DFT results

When Rh on the W site in SrWO$_{4}$ in C2/c (1 out of 4) is calculated with optB88-vdW (remark: doubtful: it includes the strain energy of another functional's geometry), the substitutional energy is 8.70 eV.